Computed values

(11-23) In4ZnP4S surface (space group R3m, No. 160) | r2SCAN+rVV10 (remark: may be polar) | specific surface energy: 0.94 J m-2